Computed values

r2SCAN predicts that a free-standing 1.83 nm thick (110) film of TiAl in P4/mmm (indices of the four-atom cell, 13 atomic layers, both faces Al-terminated) (remark: magnetic here, unlike the bulk, perhaps spuriously; functionals differ widely on its moments) has a density of states at the Fermi level of 0.580 states/(eV atom).